monoclinic Al4 Co3 Ni2 Ru3 (100) in P2/m, no. 10, thickness t = 6.1 Å by PBEsol+DMFT => largest lasting moment of a d shell in the paramagnet 0.879 μB, largest instantaneous moment of a d shell 1.543 μB, mass enhancement of the quasiparticles 1.992